At the rev-vdW-DF2 level, the band of the N-H stretch of hydrogen-bonded NH2 bonded to Hf and Si (one mode per cell) at the reacting site after the step N-H* + HfCl4 → N-HfCl3* + HCl on (0001) surface of β-Si3N4 bearing 6.0 NH2 and 6.0 NH per square nanometer (1.5 nm² cell) (remark: not checked against measurements; the product may have lower forms) shows an IR intensity per cell with the field normal to the surface of 29 km/mol. According to r2SCAN on r2SCAN+rVV10 geometries, a surface Hf atom (bonded to 5 O, and to N of the adsorbate; 0.9 Å below the adsorbate-free surface's top heavy atom) beside intact adsorbed N2 on pristine (001) facet of m-HfO2 (coverage 0.95 per nm²) (remark: the surface is metastable, as it has a lower form) has a Bader atomic charge q(Hf) in the electronic ground state of 2.59 e and a Bader atomic charge q(Hf) in the core-hole final state, hole charge counted of 2.73 e. At the LAK on r2SCAN geometries level, an O atom (bonded to 3 In; 2.71 Å from the defect) at an O vacancy (charge 0; the missing O was bonded to 4 In; nearest metals In at 2.0 Å, In at 2.2 Å, In at 2.5 Å, In at 2.5 Å and In at 3.4 Å) in am-In2O3 (remark: such values missed their lab check; a learned potential made the glass; it may ionize in a larger cell) shows a ¹⁷O C_Q of 4.06 MHz. According to ωB97X-D3(BJ), the gas-phase protolysis Sc(Me-amd)Cp2 + HI → Sc(Me-amd)CpI + CpH (Me-amd: N,N'-dimethylacetamidinate) has a ΔS_rxn at 298 K and 1 bar of 28.6 J/(mol K) and a ZPE contribution to the enthalpy of reaction of 11.3 kJ mol⁻¹.